Simulation summary

We ran r2SCAN+rVV10 with HSE06 band edges on the HfB2 (0001) [P6/mmm]/Pr2O2Se (0001) [P-3m1] interface (remark: this method failed a lab check: a barrier's change between two metals on one substrate; 4f levels left out) and found that its electron injection barrier is 0.47 eV and its hole injection barrier is 2.53 eV.